## tetragonal K2TaNbO6 (P4mm)
SevenNet-l3i5+D3(BJ) (machine-learned potential) results
energy of formation: -2.62 eV per atom

## PtCoSi4 (R-3m)
DFT-PBE results
remark: doubtful: it includes the strain energy of another functional's geometry
energy of formation: -0.45 eV per atom

## trigonal InGa2As2Sb (P3m1)
DFT-r2SCAN results
energy of formation: -0.27 eV per atom

## rhombohedral InGaNAs (R3m)
AM05 results
energy of formation: -0.05 eV per atom

## InSbS3, isolated sheet
PET-MAD-S 1.6 (machine-learned potential) results
energy of formation: -0.49 eV per atom

## 2H-barium manganite (P63/mmc)
DFT-PBE results
remark: not the ground state
energy of formation: -2.27 eV per atom

## CaCu5-type YCo5
AM05 results
energy of formation: -0.07 eV per atom

## orthorhombic Ga3AlP3Sb (Pmm2)
rSCAN results
remark: doubtful: it includes the strain energy of another functional's geometry
energy of formation: -0.46 eV per atom

## trigonal Cd5MgS5Se (P3m1)
PET-OMAD-S (machine-learned potential) results
energy of formation: -0.75 eV per atom

## trigonal MoPt (P-3m1)
TPSS results
remark: doubtful: it includes the strain energy of another functional's geometry
energy of formation: 0.08 eV per atom

## tetragonal RhNi3Al4 (P4/mmm)
MS2 results
remark: doubtful: it includes the strain energy of another functional's geometry
energy of formation: -0.73 eV per atom

## rhombohedral Fe3Nb4O12F2 (R-3m)
PBE+U results
energy of formation: -2.55 eV per atom